hydroxylated rutile SnO2(110), with 4.7 terminal OH and 4.7 bridging OH per nm², ordered monolayer of the silanetriol C6H8O3Si (O-H* + R-Si(OH)3 → O-Si(OH)2R* + H2O, R = phenyl), 4.66 molecules per nm², 2 per cell by BEEF-vdW on rev-vdW-DF2 geometries (remark: not checked against measurements; sensitive to the slab's thickness; the silanes aren't cross-linked; includes a rearrangement of the surface) → per-molecule reaction energy ΔE$_r$ (from the uncoated surface and gaseous reactant, ΔE$_r$ < 0 favorable) 0.18 eV
bare NiAl(110), ordered monolayer of the phosphonic acid C10H6F17O3P (R-PO(OH)2 → RPO3H* + ½ H2, R = 1H,1H,2H,2H-perfluorodecyl), 2.89 molecules per nm², 1 per cell by rev-vdW-DF2 (remark: not checked against measurements) → per-molecule reaction energy ΔE$_r$ (from the uncoated surface and gaseous reactant, ΔE$_r$ < 0 favorable) -2.90 eV, area-normalized reaction energy with respect to the uncoated substrate and the vapor (negative values favorable) -8.4 eV/nm², work function of the bare surface 4.92 eV
pristine MgO(100), ordered monolayer of the carboxylic acid C11H5F17O2 (R-COOH → RCOO* + H*, R = 1H,1H,2H,2H-perfluorodecyl, H* on a surface anion), grafting density 2.84 molecules/nm², 1 per simulation cell by optB88-vdW on rev-vdW-DF2 geometries (remark: not checked against measurements) → per-molecule reaction energy ΔE$_r$ (from the uncoated surface and gaseous reactant, ΔE$_r$ < 0 favorable) -2.58 eV
clean (101) facet of anatase-phase TiO$_2$, ordered monolayer of the carboxylic acid C8H8O2 (R-COOH → RCOO* + H*, R = benzyl, H* on a surface anion), grafting density 2.58 molecules/nm², 1 per simulation cell by rev-vdW-DF2 (remark: not checked against measurements) → per-molecule reaction energy ΔE$_r$ (from the uncoated surface and gaseous reactant, ΔE$_r$ < 0 favorable) -1.74 eV, area-normalized reaction energy with respect to the uncoated substrate and the vapor (negative values favorable) -4.5 eV/nm²
bare tetragonal SrTiO3(001), SrO-ended, ordered monolayer of the alcohol C18H38O (R-OH → RO* + H*, R = octadecyl, H* on a surface anion), 4.95 molecules per nm², 3 per cell by r2SCAN+rVV10 on rev-vdW-DF2 geometries (remark: not checked against measurements) → per-molecule reaction energy ΔE$_r$ (from the uncoated surface and gaseous reactant, ΔE$_r$ < 0 favorable) -2.81 eV
bare (001)-oriented monoclinic HfO$_2$ surface, ordered monolayer of the phosphonic acid C6H6F9O3P (R-PO(OH)2 → RPO3H* + H*, R = 1H,1H,2H,2H-perfluorohexyl, H* on a surface anion), grafting density 3.79 molecules/nm², 1 per simulation cell by BEEF-vdW on rev-vdW-DF2 geometries (remark: not checked against measurements; the surface may rebuild to a lower form) → per-molecule reaction energy ΔE$_r$ (from the uncoated surface and gaseous reactant, ΔE$_r$ < 0 favorable) -3.16 eV
4H-SiC(0001) with one OH on every top-layer Si atom, ordered monolayer of the aminosilane C14H16F17NSi (O-H* + R-SiMe2(NMe2) → O-SiMe2R* + HNMe2, R = 1H,1H,2H,2H-perfluorodecyl), grafting density 2.04 molecules/nm², 1 per simulation cell by rev-vdW-DF2 (remark: not checked against measurements; on the hexagonally stacked one of this polytype's two terraces; the reference surface relaxed to a lower form) → per-molecule reaction energy ΔE$_r$ (from the uncoated surface and gaseous reactant, ΔE$_r$ < 0 favorable) -0.91 eV, area-normalized reaction energy with respect to the uncoated substrate and the vapor (negative values favorable) -1.9 eV/nm²
clean tungsten (110) surface, ordered monolayer of the carboxylic acid C19H38O2 (R-COOH → RCOO* + ½ H2, R = octadecyl), grafting density 4.72 molecules/nm², 1 per simulation cell by BEEF-vdW on rev-vdW-DF2 geometries (remark: not checked against measurements; a carboxylate has bent over, and binds through its carbon too) → per-molecule reaction energy ΔE$_r$ (from the uncoated surface and gaseous reactant, ΔE$_r$ < 0 favorable) -2.79 eV